We ran r2SCAN+rVV10 on a Zn atom (bonded to 2 C) of intact adsorbed ZnEt2 on fluorinated monoclinic HfO$_{2}$($\bar{1}$11) surface (18.3 F/nm²) (coverage 0.76 × 10¹⁴ cm⁻²) (remark: the surface is metastable, as it has a lower form; a bond of the surface opens) and found that its shortest Zn–C bond length is 1.92 Å, its largest bond length d(Zn–C) is 1.96 Å and its Δz above the uppermost heavy atom of the adsorbate-free surface is 1.6 Å.